First-principles data

Compound; Space group; Functional; Result
Ge₂Se₃Sn; P3m1; r²SCAN+rVV10 and r²SCAN; "largest longitudinal piezoelectric stress constant 3.77 C/m²; effective d_33 along the optimum direction 134 pC/N; maximum shear piezoelectric coefficient d 253 pC/N; magnitude of the hydrostatic piezoelectric strain constant 72.3 pC/N; maximum longitudinal piezoelectric voltage coefficient g_33* 169 mV m/N; highest thickness coupling coefficient k_t² 41.4 %"
NH₄FePO₄·H₂O; Pc; r²SCAN+U+rVV10 and HSE06; "largest longitudinal piezoelectric stress constant 0.44 C/m²; effective d_33 along the optimum direction 5.8 pC/N; maximum shear piezoelectric coefficient d 15.1 pC/N; maximum longitudinal piezoelectric voltage coefficient g_33* 72.5 mV m/N; highest thickness coupling coefficient k_t² 2.3 %; maximum e_31,f of a clamped film 0.41 C/m²"
As₄MgSn₂Zn; I4̄; r²SCAN+rVV10 and r²SCAN; "largest longitudinal piezoelectric stress constant 0.02 C/m²; effective d_33 along the optimum direction 0.2 pC/N; maximum shear piezoelectric coefficient d 0.8 pC/N; magnitude of the hydrostatic piezoelectric strain constant 0.0 pC/N; maximum longitudinal piezoelectric voltage coefficient g_33* 1.8 mV m/N; highest thickness coupling coefficient k_t² 0.0 %"
SrMg2CrN4; Pmn21; r²SCAN; "largest longitudinal piezoelectric stress constant 0.67 C/m²; effective d_33 along the optimum direction 6.4 pC/N; maximum shear piezoelectric coefficient d 23.1 pC/N; magnitude of the hydrostatic piezoelectric strain constant 1.6 pC/N; maximum longitudinal piezoelectric voltage coefficient g_33* 53.4 mV m/N; highest thickness coupling coefficient k_t² 1.9 %"
KBiP2S6; P21; r²SCAN; "largest longitudinal piezoelectric stress constant 1.08 C/m²; effective d_33 along the optimum direction 77.4 pC/N; maximum shear piezoelectric coefficient d 86.3 pC/N; magnitude of the hydrostatic piezoelectric strain constant 53.6 pC/N; maximum longitudinal piezoelectric voltage coefficient g_33* 354 mV m/N; highest thickness coupling coefficient k_t² 31.9 %"
IrMnSiTi; F4̄3m; r²SCAN; "largest longitudinal piezoelectric stress constant 0.78 C/m²; effective d_33 along the optimum direction 3.0 pC/N; maximum shear piezoelectric coefficient d 5.2 pC/N; magnitude of the hydrostatic piezoelectric strain constant 0.0 pC/N; maximum longitudinal piezoelectric voltage coefficient g_33* 6.8 mV m/N; highest thickness coupling coefficient k_t² 0.3 %"
gamma-InSe; R3m; r²SCAN+rVV10 and r²SCAN; "largest longitudinal piezoelectric stress constant 0.05 C/m²; effective d_33 along the optimum direction 1.7 pC/N; maximum shear piezoelectric coefficient d 4.1 pC/N; magnitude of the hydrostatic piezoelectric strain constant 0.4 pC/N; maximum longitudinal piezoelectric voltage coefficient g_33* 20.0 mV m/N; highest thickness coupling coefficient k_t² 0.1 %"
Ba₂GaScTe₅; Cmc2₁; r²SCAN+rVV10 and r²SCAN; "largest longitudinal piezoelectric stress constant 0.11 C/m²; effective d_33 along the optimum direction 10.2 pC/N; maximum shear piezoelectric coefficient d 17.1 pC/N; magnitude of the hydrostatic piezoelectric strain constant 4.2 pC/N; maximum longitudinal piezoelectric voltage coefficient g_33* 72.4 mV m/N; highest thickness coupling coefficient k_t² 0.2 %"
Ba₄P₄Ti; P4̄3n; r²SCAN+rVV10 and r²SCAN; "largest longitudinal piezoelectric stress constant 0.14 C/m²; effective d_33 along the optimum direction 4.3 pC/N; maximum shear piezoelectric coefficient d 7.5 pC/N; magnitude of the hydrostatic piezoelectric strain constant 0.0 pC/N; maximum longitudinal piezoelectric voltage coefficient g_33* 26.9 mV m/N; highest thickness coupling coefficient k_t² 0.2 %"
AgCu₃In₄Te₈; P1; r²SCAN+rVV10 and r²SCAN; "largest longitudinal piezoelectric stress constant 0.04 C/m²; effective d_33 along the optimum direction 0.8 pC/N; maximum shear piezoelectric coefficient d 2.0 pC/N; magnitude of the hydrostatic piezoelectric strain constant 0.0 pC/N; maximum longitudinal piezoelectric voltage coefficient g_33* 6.6 mV m/N; highest thickness coupling coefficient k_t² 0.0 %"
GeO; P212121; r²SCAN; "largest longitudinal piezoelectric stress constant 0.28 C/m²; effective d_33 along the optimum direction 12.9 pC/N; maximum shear piezoelectric coefficient d 58.4 pC/N; magnitude of the hydrostatic piezoelectric strain constant 0.0 pC/N; maximum longitudinal piezoelectric voltage coefficient g_33* 101 mV m/N; highest thickness coupling coefficient k_t² 1.1 %"
Cd₂HgTe₃; Cc; r²SCAN+rVV10 and r²SCAN; "largest longitudinal piezoelectric stress constant 0.11 C/m²; effective d_33 along the optimum direction 2.7 pC/N; maximum shear piezoelectric coefficient d 4.7 pC/N; magnitude of the hydrostatic piezoelectric strain constant 0.0 pC/N; maximum longitudinal piezoelectric voltage coefficient g_33* 22.2 mV m/N; highest thickness coupling coefficient k_t² 0.1 %"